Computed values

Crystal  Symmetry  System  Method  Remark  Result  experiment
CaPb3Br8  No. 166  -  r2SCAN+rVV10  -  monolayer electron affinity χ 3.76 eV; monolayer thickness between outermost atomic centers 3.40 angstrom; monolayer strain on release from the crystal -0.8 %; layer-to-layer distance in the crystal 6.21 angstrom; shortest interatomic distance between layers 3.83 angstrom  -
zinc-blende indium(III) phosphide  -  nickel interstitial migration, charge state 0  CCSD(T) embedded in RPA+  -  3D migration barrier 0.75 eV  -
alpha-quartz silicon dioxide  -  (Mg(Si) + Cu(i)) complex  r2SCAN meta-GGA  the host may rearrange around Mg_Si–Cu_i(-3); Mg_Si–Cu_i(-3) may not be converged; Mg_Si–Cu_i can rearrange into a lower defect  metastable ε(3-/2-) − Ev 6.26 eV  -
Mo4O11  No. 7  -  r2SCAN+U  -  enthalpy of formation -1.93 eV atom⁻¹  Mo4O11 (mP60, P21/c): formation enthalpy = -2834 kJ/mol (single crystal, 298.15 K, derived from peritectic phase equilibrium)